Computed values

HSE06 run on Ga4Sb3As in Cm finished: ΔH_mix relative to GaAs (P63mc) and GaSb (P63mc) = 25.64 meV atom⁻¹